Calculated properties

Within r²SCAN+U, with Eu²⁺ and U = 5 eV, trigonal Bi2EuSrLi2 [#164] (U: 5, valence: 2) is found to have a position of the highest occupied 4f level (r2SCAN+U) of -2.0 eV and a position of the lowest unoccupied 4f level (r2SCAN+U) of 8.6 eV.

hexagonal EuO3H3 (U: 5, valence: 3) was studied in r²SCAN+U, with Eu³⁺ and U = 5 eV, where its position of the highest occupied 4f level (r2SCAN+U) equals -3.6 eV and its position of the lowest unoccupied 4f level (r2SCAN+U) equals 2.2 eV.

tetragonal EuBrF [#129] (U: 5, valence: 2) was studied in r²SCAN+U, with Eu²⁺ and U = 5 eV, where its position of the highest occupied 4f level (r2SCAN+U) equals 1.6 eV and its position of the lowest unoccupied 4f level (r2SCAN+U) equals 12.4 eV.

Within r²SCAN+U, with Yb³⁺ and U = 5 eV, tetragonal YbPO4 [#141] (U: 5, valence: 3) is found to have a position of the highest occupied 4f level (r2SCAN+U) of -2.9 eV and a position of the lowest unoccupied 4f level (r2SCAN+U) of 3.1 eV.

tetragonal Bi2EuO4Cl [#123] (U: 5, valence: 3) was studied in r²SCAN+U, with Eu³⁺ and U = 5 eV, where its position of the highest occupied 4f level (r2SCAN+U) equals -3.4 eV and its position of the lowest unoccupied 4f level (r2SCAN+U) equals 2.3 eV.

Within r²SCAN+U, with Eu²⁺ and U = 5 eV, trigonal EuCa2O3 [#164] (U: 5, valence: 2) is found to have a position of the highest occupied 4f level (r2SCAN+U) of 2.2 eV and a position of the lowest unoccupied 4f level (r2SCAN+U) of 12.5 eV.

orthorhombic EuLaO2I2 [#51] (U: 5, valence: 3) was studied in r²SCAN+U, with Eu³⁺ and U = 5 eV, where its position of the highest occupied 4f level (r2SCAN+U) equals -5.0 eV and its position of the lowest unoccupied 4f level (r2SCAN+U) equals 0.8 eV.

NaTbO2 [C2] (U: 5, valence: 3) was studied in r²SCAN+U, with Tb³⁺ and U = 5 eV, where its position of the highest occupied 4f level (r2SCAN+U) equals -0.4 eV and its position of the lowest unoccupied 4f level (r2SCAN+U) equals 5.7 eV.

Within r²SCAN+U, with Eu³⁺ and U = 5 eV, Eu2Hf2O7 [P-4m2] (U: 5, valence: 3) is found to have a position of the highest occupied 4f level (r2SCAN+U) of -3.5 eV and a position of the lowest unoccupied 4f level (r2SCAN+U) of 2.2 eV.

Within r²SCAN+U, with Sm³⁺ and U = 5 eV, rhombohedral Laves phase GaRh3Sm2 (U: 5, valence: 3) is found to have a position of the highest occupied 4f level (r2SCAN+U) of -5.3 eV and a position of the lowest unoccupied 4f level (r2SCAN+U) of 0.2 eV.

Within r²SCAN+U, with Eu³⁺ and U = 5 eV, Li2EuBO4 [I-42m] (U: 5, valence: 3) is found to have a position of the highest occupied 4f level (r2SCAN+U) of -4.2 eV and a position of the lowest unoccupied 4f level (r2SCAN+U) of 1.5 eV.

rhombohedral Cu2Eu3P2N [#166] was studied in r²SCAN+U, with Eu²⁺ and U = 5 eV, where its position of the highest occupied 4f level (r2SCAN+U) equals -0.7 eV.

tetragonal Eu4Sb2O [#139] (U: 5, valence: 2) was studied in r²SCAN+U, with Eu²⁺ and U = 5 eV, where its position of the highest occupied 4f level (r2SCAN+U) equals -1.3 eV and its position of the lowest unoccupied 4f level (r2SCAN+U) equals 8.8 eV.

orthorhombic Eu2O5C [#63] (U: 5, valence: 3) was studied in r²SCAN+U, with Eu³⁺ and U = 5 eV, where its position of the highest occupied 4f level (r2SCAN+U) equals -3.6 eV and its position of the lowest unoccupied 4f level (r2SCAN+U) equals 2.2 eV.

monoclinic Eu2Si2O7 [#12] (U: 5, valence: 3) was studied in r²SCAN+U, with Eu³⁺ and U = 5 eV, where its position of the highest occupied 4f level (r2SCAN+U) equals -3.4 eV and its position of the lowest unoccupied 4f level (r2SCAN+U) equals 2.3 eV.

Within r²SCAN+U, with Eu³⁺ and U = 5 eV, EuOBr [P4/nmm] (U: 5, valence: 3) is found to have a position of the highest occupied 4f level (r2SCAN+U) of -4.2 eV and a position of the lowest unoccupied 4f level (r2SCAN+U) of 1.6 eV.

Within r²SCAN+U, with Eu²⁺ and U = 5 eV, cubic IrRhEu2 [#225] (U: 5, valence: 2) is found to have a position of the highest occupied 4f level (r2SCAN+U) of -0.5 eV and a position of the lowest unoccupied 4f level (r2SCAN+U) of 9.4 eV.